Simulation summary

Ir3PtGe4 (Pm), neutral germanium self-interstitial, cell size N_atoms = 32 by r2SCAN → largest host-atom relaxation distance 0.425 Å